Simulation summary

short-circuited Ru(0001)/Pca2_1-Hf0.5Zr0.5O2(111)/Ru(0001) heterostructure, 6 cation planes thick, ordered alloy, hcp Ru strained to fit the film, abrupt single-domain model, polarization counted from cubic fluorite, with 1/2 H added for each outermost cation at its top interface, polarized away from the top interface, at the interface that the polarization points toward | r2SCAN+rVV10 (remark: not checked against measurements) | number of contacts from film O to electrode Ru, normalized by interface area 6.6 per nm² | minimum O(film)–Ru(electrode) interatomic distance d_min 2.04 Å | average O–Ru contact length (O in the film, Ru in the electrode) 2.09 Å | number of contacts from film Zr to electrode Ru, normalized by interface area 17.7 per nm² | minimum Zr(film)–Ru(electrode) interatomic distance d_min 2.95 Å | average Zr–Ru contact length (Zr in the film, Ru in the electrode) 3.40 Å